DFT results

formula & symmetry & case & functional & remark & result \\
\hline
Ga$_{2}$InScO$_{6}$ & No. 146 & - & DFT-PBEsol & - & cell volume per atom 10.9 Å³/atom \\
TlY$_{3}$P$_{4}$ & No. 221 & - & PET-MAD-S 1.6 (machine-learned potential) & - & Voigt–Reuss–Hill shear modulus 40.61 GPa; aggregate Young's modulus Y (VRH) 103.5 GPa; C$_{11}$ 172.8 GPa; C$_{12}$ 27.88 GPa; C$_{44}$ 27.00 GPa; Hill-averaged Poisson ratio 0.274 \\
Au$_{7}$Ag & No. 225 & - & DFT-r2SCAN & - & cell volume per atom 17.5 Å³/atom \\
B2 FeCo & No. 221 & - & DFT-PBE & doubtful & mean Fermi velocity ⟨v$_{F}$⟩ 3.559 10⁵ m/s \\
WSSe & - & 2D sheet & DFT-PBEsol & without LO-TO splitting & highest Γ-point phonon frequency 406 cm^-1 \\
TaSiCSn & No. 31 & - & DFT-r2SCAN & doubtful: it includes the strain energy of another functional's geometry & ΔE$_{f}$ 0.28 eV/atom \\
ordered Sc$_{0.6}$Al$_{0.4}$N & No. 166 & - & DFT-PBE & - & D$_{calc}$ 4.170 g/cc; average nearest-neighbor distance ⟨d$_{NN}$⟩ 2.156 Å; unit-cell parameter a 3.086 Å; cell parameter along the c axis 37.49 Å; mean distance d$_{avg}$ of the 6 nearest atoms from the Al site 2.112 Å \\
Mo3WS8 & Imm2 & +0.75% uniaxial strain along [001] & DFT-PBE & - & harmonic average of the effective mass of holes over crystal directions 0.663 m₀ \\
Mo$_{7}$Ag & No. 229 & - & SevenNet-0 (machine-learned potential) & - & lowest zone-centre optic mode frequency (negative when imaginary) -73.57 cm^-1 \\
Ni$_{7}$PdSi$_{8}$ & No. 6 & +0.5% biaxial strain in the (010) plane & DFT-PBE & - & unit-cell parameter a 5.726 Å; unit cell dimension b 3.327 Å; cell parameter along the c axis 10.59 Å; D$_{calc}$ 6.107 g/cc; average nearest-neighbor distance ⟨d$_{NN}$⟩ 2.307 Å; shortest Si–neighbor distance in the first coordination shell 2.258 Å \\
HfW$_{3}$Se$_{6}$Te$_{2}$ & No. 156 & - & DFT-PBE & - & density of states within about 0.4 eV of the Fermi energy 0.140 states/eV per atom \\
WS$_{3}$ & No. 221 & - & PBE+D3(BJ) & - & cell volume per atom 25.1 Å³/atom \\
FeB-type TiSi & - & -1.5% uniaxial strain along [010] & DFT-r2SCAN & - & lowest zone-centre optic mode frequency (negative when imaginary) 172.3 cm^-1 \\
AlInO$_{3}$ & No. 74 & +2% biaxial strain in the (010) plane & DFT-PBE & - & unit-cell parameter a 5.415 Å; unit cell dimension b 7.489 Å; cell parameter along the c axis 5.211 Å; D$_{calc}$ 5.965 g/cc; average nearest-neighbor distance ⟨d$_{NN}$⟩ 1.981 Å; shortest O–neighbor distance in the first coordination shell 1.942 Å \\
DyBi2O4Cl & P4/mmm & - & DFT-PBEsol & - & maximum local spin moment 4.904 μB \\
LiBaF3 & Pm-3m & - & MACE-MPA-0+D3(BJ) (machine-learned potential) & - & cell volume per atom 12.8 Å³/atom \\